Computed values

When monoclinic InGaO3 is calculated with a model fitted to full electron-phonon transport (PBEsol, on bands fitted to HSE06's) (remark: not converged), the highest direction-averaged electron power factor (PF), modelled by a fit to full matrix elements is 4.0 μW/(cm K²). We ran rev-vdW-DF2 on PbBiAsF2 [R3m] and found that its volume is 23.2 Å³ per atom. When the orthorhombic OsIrAlSi3(011) surface [Aea2, orthorhombic] is calculated with r²SCAN (remark: may be polar), the surface energy is 1.71 J/m^2. When wurtz-stannite Li2CdGeO4 is calculated with G0W0 from r2SCAN, the onset energy of fast electron-initiated impact ionization (G0W0) is 11.9 eV, the calculated G0W0 quasiparticle gap used in the ionisation rate calculation is 5.06 eV and the G0W0 electron lifetime at 15 eV above the CBM is 3.19 fs. We ran r²SCAN on cubic Be4B6O12Se [I-43m, cubic] and found that its r2SCAN electronic dielectric constant is 3.13. When cubic Tl3AsTe3 [P213, cubic] (temperature: 300) is calculated with r2SCAN+rVV10, the largest principal value of the r2SCAN BTE lattice thermal conductivity tensor at 300 K is 0.23 W/mK, the isotope-pure κ_ph at T = 300 K, averaged over directions (BTE, r2SCAN) is 0.23 W/mK, the four-phonon contribution to the total scattering rate of heat-carrying phonons at 300 K (BTE, r2SCAN) is 15.2 %, the Λ_50 at 300 K (phonon BTE, r2SCAN) is 5.5 nm, the lattice thermal conductivity along the a axis at 300 K from the Boltzmann transport equation with r2SCAN is 0.23 W/mK and the phonon thermal conductivity along b at 300 K from r²SCAN Boltzmann transport calculations is 0.23 W/mK. When trigonal beryllium perrhenate [P-3m1, trigonal] is calculated with optB86b-vdW, the magnetization M is 0.00 μB per atom. When the (110) surface of Cs3Au7 [Cmmm] is calculated with r2SCAN+rVV10, the work function Φ is 2.43 eV. We ran r2SCAN+rVV10 on orthorhombic InSi2P [Pnnm, orthorhombic] and found that its D_calc is 3.72 g/cm3 and its cohesive energy is 4.08 eV atom⁻¹. We ran r²SCAN on orthorhombic Ti3Zn4Al5 [Pmmm, orthorhombic] and found that its modulus of rigidity (G) is 88 GPa and its E-modulus is 210 GPa. We ran r²SCAN on tetragonal HfNb2Sn [P42/mmc, tetragonal] and found that its bulk elastic modulus is 143 GPa. When orthorhombic YWB4 [Pbam, orthorhombic] is calculated with r²SCAN, the average sound velocity v_m is 5.48 km/s, the maximum speed of sound in any direction is 7.93 km/s, the lowest elastic wave velocity along any direction is 4.69 km/s, the acoustic impedance Z (polycrystal) is 64.4 MRayl and the Cahill's glass limit of the phonon thermal conductivity at 300 K is 1.52 W/mK. We ran r2SCAN+rVV10 on tetragonal HfBiSb [P4/nmm, tetragonal] and found that its bulk elastic modulus is 90 GPa. When the monoclinic Bi4Sc2In6Ga4O21(010) surface [Cm, monoclinic] is calculated with r²SCAN, the surface energy is 1.02 J/m^2. We ran r²SCAN on the tetragonal Sr2AgHg2V3O12(110) surface [I41/acd, tetragonal] (remark: perhaps lowered by a distortion) and found that its surface energy is 0.97 J/m^2. We ran r2SCAN+U on VSbO3 [Pnma] (remark: without LO-TO splitting) and found that its highest phonon wavenumber at q = 0 (without LO–TO splitting) is 596 cm^-1.